Computed values

We ran DFT-r2SCAN on CoCu3Sn6(001) in P21/c (film thickness 4.6 Å) and found that its surface energy per unit area is 0.72 J/m2.
We ran DFT-r2SCAN on GaAlSb2(110) in I-42d (film thickness 17.4 Å) and found that its surface energy per unit area is 0.62 J/m2.
When Fe3Co3Pt2Ni2(110) in P4mm (film thickness 7.9 Å) is calculated with SevenNet-l3i5 (machine-learned potential), the surface energy per unit area is 2.37 J/m2.
We ran r²SCAN+SOC on half-Heusler ZrRuSb(110) (film thickness 19.9 Å) (remark: doubtful: it includes the strain energy of another functional's geometry) and found that its surface energy per unit area is 1.45 J/m2.
When the (110) surface of WSb2S in C2/m (15.6 Å film) is calculated with DFT-r2SCAN, the surface energy per unit area is 0.88 J/m2.
When TiNbSi4(100) in C2/m (film thickness 20.4 Å) is calculated with HSE12s (remark: doubtful: it includes the strain energy of another functional's geometry), the surface energy per unit area is 1.70 J/m2.
We ran PET-OMat-S (machine-learned potential) on Zr2Ti3Ge4(010) in P21/c (film thickness 13.8 Å) and found that its surface energy per unit area is 1.93 J/m2.
We ran r²SCAN+SOC on Pt2AgZn2(100) in P4/mbm (film thickness 7.3 Å) and found that its surface energy per unit area is 1.65 J/m2.
When Hf3IrAu2Al3(10-10) in P-62m (film thickness 5.8 Å) is calculated with SG4 (remark: doubtful: it includes the strain energy of another functional's geometry), the surface energy per unit area is 2.21 J/m2.
When Sc3FeC4(010) in Immm (film thickness 4.3 Å) is calculated with DFT-HSE06 (remark: doubtful: it includes the strain energy of another functional's geometry), the surface energy per unit area is 2.47 J/m2.
We ran DFT-r2SCAN on YInSe2(11-20) in R3m (film thickness 4.0 Å) and found that its surface energy per unit area is 0.47 J/m2.
We ran DFT-HSE06 on the (100) surface of CoNiInSb in P21 (14.6 Å film) (remark: doubtful: it includes the strain energy of another functional's geometry) and found that its surface energy per unit area is 0.73 J/m2.
When MgCd2ZnS4(11-20) in R3m (film thickness 8.0 Å) is calculated with DFT-PBEsol, the surface energy per unit area is 0.45 J/m2.
When Hf5Fe4Cu(101) in P4/mmm (film thickness 9.1 Å) is calculated with MACE-MPA-0 (machine-learned potential), the surface energy per unit area is 2.34 J/m2.
When the (0001) surface of TiZn3 in P63/mmc (4.3 Å film) is calculated with vdW-DF-C09, the surface energy per unit area is 1.94 J/m2.
When the (111) surface of Ca2Rh in Fm-3m (15.7 Å film) is calculated with DFT-HSE06 (remark: doubtful: it includes the strain energy of another functional's geometry), the surface energy per unit area is 0.53 J/m2.